Computed values

Compound & System & Theory & Remark & IR band intensity per simulation cell (electric field along the surface normal) [km/mol] \\
\hline
OH-terminated amorphous SiO$_{2}$ (4.1 OH nm⁻²) & band of the symmetric Si-Cl stretch of Cl bonded to Si (one mode per cell) at the reacting site after the step O-H* + SiCl4 → O-SiCl3* + HCl, 1.5 nm² supercell & rev-vdW-DF2 & not checked against measurements; one small patch, and a learned potential made the glass; the product may have lower forms; less sure, as it couples to atoms that were held & 14 \\